Computed values

Formula, Symmetry, Case, Theory, Remark, Result
Ba2Zn, I4/mcm, -, LDA, -, cell volume per atom 36 Å³ per atom
HfZrB4, P6/mmm, "(11-20) surface, 7.9 Å film", BEEF-vdW, -, density of electronic states g(E) within roughly 0.2 eV on either side of the Fermi level 0.448 states/eV per atom
VFe2S4, "Cm, #8", -, BLYP, "doubtful: a missing or small moment may come from starting with too little spin, or none", ΔEf -0.5 eV/atom
Li2IrSi3, "P63/mmc, #194", "(10-10) surface plane, 12.9 Å film", GGA-PBEsol, -, E_vac − EF 3.8 eV
AsP5, "Cm, #8", "sheet, 1 layer", rev-vdW-DF2, -, calculated Eg^dir 0.766 eV
La5As4S, "Fmmm, #69", "aluminum-on-arsenic substitution (Al_As) (site 1 of 2), 1 in 12", PET-OMat-S (machine-learned potential), -, substitution energy 3.4 eV
Sc2RuNi, "P4/mmm, #123", "(110) surface plane, 13.5 Å film", r²SCAN, -, surface energy 1.9 J/m^2
KAsF6, "C2/m, #12", "(001) surface plane, 8.4 Å film", GGA-PBEsol, -, electron affinity 4.3 eV
Nb6MoRu, I4/mmm, -, r²SCAN, -, density of electronic states g(E) within roughly 0.4 eV on either side of the Fermi level 0.690 states/eV per atom
LaAuAs, "P63/mmc, #194", -, r²SCAN, -, unit cell dimension a 4.404 angstrom; c 8.549 angstrom
PtAg5, "C2/m, #12", -, r²SCAN, -, cell volume per atom 17 Å³ per atom
MnPdPt3Zn3, Pmmm, -, LDA, -, calculated band gap 0.0 eV
HfZrAuAg, "P4mm, #99", "(110) surface plane, 9.8 Å film", r²SCAN+SOC, -, density of electronic states g(E) within roughly 0.2 eV on either side of the Fermi level 0.659 states/eV per atom
SbTe, "P-3m1, #164", "iron-on-antimony substitution (Fe_Sb) (site 2 of 3), 1 in 24", SCAN0, -, maximum local spin moment 3.803 μ_B
IrB, "Pnma, #62", "(010) surface plane, 3.8 Å film", GGA-PBEsol, -, surface energy 2.4 J/m^2
HfZrNb2Sn2, Fmm2, -, r²SCAN+D3(BJ)-ATM, -, cell volume per atom 21 Å³ per atom